Computed values

## tetragonal K$_2$SrCdSb$_2$ (potassium strontium cadmium antimonide) (#115)
PET-OMAD-S (machine-learned potential) results
lowest optical phonon frequency at Γ (imaginary shown as negative): 56.56 cm⁻¹

## Cd3SnTe4 (Pm-3m), +0.75% shear strain between [110] and [001]
r²SCAN-L results
DOS within ~0.2 eV of E$_F$: 0.185 states/eV per atom
strain energy E$_s$: 0.085 meV/atom
shear stress τ: 0.147 GPa

## cubic intermetallic LuNi$_2$ (#227), on the lattice of ScNi2
DFT-r2SCAN results
average nearest-neighbor distance: 2.560 Å
mean Lu-site bond distance (CN = 16): 2.871 Å

## RuTaO4 (P2/c)
SevenNet-l3i5 (machine-learned potential) results
lowest optical phonon frequency at Γ (imaginary shown as negative): 50.98 cm⁻¹

## monoclinic Hf$_8$Ni$_4$As$_3$P (#8)
PET-OMat-S (machine-learned potential) results
V/N: 17.0 Å^3/atom

## orthorhombic Cd$_3$Zn$_2$S$_4$Se (#44)
PET-MAD-S 1.6 (machine-learned potential) results
E$_{form}$: -0.68 eV per atom

## Hf2Pd2GaBi (P-4m2)
vdW-DF3-opt1 results
second-order elastic constant C$_{33}$: 183.8 GPa
second-order elastic constant C$_{44}$: 57.60 GPa
ν$_{VRH}$: 0.326
polycrystalline longitudinal elastic wave velocity v$_l$: 4.141 km/s
shear sound speed (polycrystalline): 2.106 km/s
Θ$_D$ (elastic): 256.7 K

## monoclinic Sr$_2$CaIrSe$_6$ (strontium calcium iridium selenide) (#14)
DFT (LDA) results
calculated energy gap: 0.00 eV

## cubic BaSiBr$_6$ (#225)
DFT-PBEsol results
V/N: 42.0 Å^3/atom

## marcasite FeS$_2$ (#58), +2.4% uniaxial strain along [010], other dimensions held
DFT-PBEsol results
average electron effective mass: 1.47 mₑ

## tetragonal intermetallic VZnGa$_2$ (#119), +2.4% uniaxial strain along [001], other dimensions held
DFT-HSE06 results
DOS within ~0.2 eV of E$_F$: 0.292 states/eV per atom
mean Fermi velocity ⟨v$_F$⟩: 6.870 10⁵ m/s

## monoclinic K$_2$Ge$_2$Se$_5$ (#14)
r²SCAN+rVV10 results
remark: doubtful
directionally averaged hole effective mass (harmonic mean): 1.845 mₑ